First-principles data

With LDA, we obtain for ScCuPCl in R3m, no. 160 (cell parameters taken from CuScAsCl) (remark: doubtful) a density of states within about 0.2 eV of the Fermi level of 0.899 states/eV per atom.
With PBEsol, we obtain for a 2D form of NbSSe (under an in-plane biaxial strain of +1.5%) a density of states within about 0.2 eV of the Fermi level of 0.922 states/eV per atom, an energy relative to the unstrained cell of 5.580 meV/atom and a mean in-plane stress, positive in tension of 1.988 N/m.
With AM05, we obtain for Nb2TaCP2 in Cm, no. 8 a density of states within about 0.2 eV of the Fermi level of 0.594 states/eV per atom.
Calculations on Sr2SbVO6 in Pm, no. 6 with PBE yield a density of states within about 0.2 eV of the Fermi level of 0.170 states/eV per atom, a spin polarisation near the Fermi level of 71.79 % and a largest spin moment on one atom of 0.633 μB.